First-principles data

Task: estimate the LAK on r²SCAN geometries result for an O atom (bonded to 2 In and 2 Zn; 2.99 Å from the defect) at interstitial H (charge +1; as a hydroxyl; nearest metals Ga at 2.3 Å, Zn at 2.4 Å, Zn at 2.6 Å, In at 2.8 Å and In at 2.8 Å) in amorphous InGaZnO4 (remark: such values missed their lab check; a learned potential made the glass; includes a lasting rearrangement of the glass).
Answer: C_Q(¹⁷O) 0.98 MHz